| Compound | Space group | Functional | Result |
|---|---|---|---|
| Sr2PdIn2Sn4 | I4/mmm | r²SCAN | partial DOS of Sr 4d states at E_F per eV and Sr atom 0.34; partial DOS of Pd 4d states at E_F per eV and Pd atom 0.25; partial DOS of In 5s states at E_F per eV and In atom 0.097; partial DOS of In 5p states at E_F per eV and In atom 0.24; partial DOS of Sn 5s states at E_F per eV and Sn atom 0.075; partial DOS of Sn 5p states at E_F per eV and Sn atom 0.40 |
| monoclinic I5 Ra5 Si1 | C2/m, no. 12 | r2SCAN+rVV10 | partial DOS of Ra 6d states at E_F per eV and Ra atom 0.72; partial DOS of Si 3p states at E_F per eV and Si atom 0.072; partial DOS of I 5p states at E_F per eV and I atom 0.024 |
| tetragonal In1 Sc1 | P4/mmm, no. 123 | r²SCAN | partial DOS of Sc 3d states at E_F per eV and Sc atom 0.82; partial DOS of In 5s states at E_F per eV and In atom 0.020; partial DOS of In 5p states at E_F per eV and In atom 0.17 |
| triclinic Li1 O20 Pa9 | P-1, no. 2 | r²SCAN | partial DOS of Pa 6d states at E_F per eV and Pa atom 0.030; partial DOS of Pa 5f states at E_F per eV and Pa atom 1.16; partial DOS of O 2p states at E_F per eV and O atom 0.018 |
| tetragonal Au4 Mg3 Y1 | P4/mmm, no. 123 | r²SCAN | partial DOS of Y 4d states at E_F per eV and Y atom 0.98; partial DOS of Au 5d states at E_F per eV and Au atom 0.063 |
| orthorhombic Cr6 Ti1 V5 | Immm, no. 71 | r²SCAN | partial DOS of Ti 3d states at E_F per eV and Ti atom 0.51; partial DOS of V 3d states at E_F per eV and V atom 1.05; partial DOS of Cr 3d states at E_F per eV and Cr atom 0.68 |
| monoclinic C3 La1 W2 Y1 | Cm, no. 8 | r²SCAN | partial DOS of La 5d states at E_F per eV and La atom 0.27; partial DOS of La 4f states at E_F per eV and La atom 0.053; partial DOS of Y 4d states at E_F per eV and Y atom 0.24; partial DOS of W 5d states at E_F per eV and W atom 0.37; partial DOS of C 2p states at E_F per eV and C atom 0.081 |
| Mg15Cu | P-6m2 | r²SCAN | partial DOS of Cu 3d states at E_F per eV and Cu atom 0.061 |
| trigonal S2 Te4 Zr3 | P3m1, no. 156 | r2SCAN+rVV10 | partial DOS of Zr 4d states at E_F per eV and Zr atom 0.23; partial DOS of Te 5s states at E_F per eV and Te atom 0.003; partial DOS of Te 5p states at E_F per eV and Te atom 0.074; partial DOS of S 3p states at E_F per eV and S atom 0.013 |
| Zr2Ni3Al5 | Cmc21 | r²SCAN | partial DOS of Zr 4d states at E_F per eV and Zr atom 0.76; partial DOS of Ni 3d states at E_F per eV and Ni atom 0.30; partial DOS of Al 3p states at E_F per eV and Al atom 0.23 |
| tetragonal Au1 Ir2 Ti3 | P4/mmm, no. 123 | r²SCAN | partial DOS of Ti 3d states at E_F per eV and Ti atom 0.97; partial DOS of Ir 5d states at E_F per eV and Ir atom 0.29; partial DOS of Au 5d states at E_F per eV and Au atom 0.11 |
| monoclinic Cu1 Ir2 Rh6 | C2/m, no. 12 | r²SCAN | partial DOS of Rh 4d states at E_F per eV and Rh atom 1.21; partial DOS of Ir 5d states at E_F per eV and Ir atom 1.20; partial DOS of Cu 3d states at E_F per eV and Cu atom 0.35 |
| Sc2Cr2C3 | C2/m | r²SCAN | partial DOS of Sc 3d states at E_F per eV and Sc atom 0.31; partial DOS of Cr 3d states at E_F per eV and Cr atom 0.82; partial DOS of C 2p states at E_F per eV and C atom 0.095 |
| tetragonal As1 Ca2 | I4/mmm, no. 139 | r2SCAN+rVV10 | partial DOS of Ca 3d states at E_F per eV and Ca atom 0.14; partial DOS of As 4s states at E_F per eV and As atom 0.005; partial DOS of As 4p states at E_F per eV and As atom 0.034 |
| hexagonal Hf3 Ni2 Zn3 | P-62m, no. 189 | r²SCAN | partial DOS of Hf 5d states at E_F per eV and Hf atom 1.17; partial DOS of Ni 3d states at E_F per eV and Ni atom 0.42; partial DOS of Zn 3d states at E_F per eV and Zn atom 0.020 |
| YRuAl | Pbcm | r²SCAN | partial DOS of Y 4d states at E_F per eV and Y atom 0.59; partial DOS of Ru 4d states at E_F per eV and Ru atom 0.65; partial DOS of Al 3p states at E_F per eV and Al atom 0.49 |